Simulation summary

harmonic transition-state theory on rev-vdW-DF2 run on reaction Rh(EtCp)(cod)* → Rh(cyclo[CH2CH2CHCHCH2CHCHCH])(EtCp)* + H* on Rh(111), cod: 1,5-cyclooctadiene (remark: this method missed its lab check on barriers; an adsorbate's ring lies on the surface, and has nearly left its metal) finished: log10 of the site-normalized backward rate constant in s⁻¹ at unit coverages, 300 °C = -7.9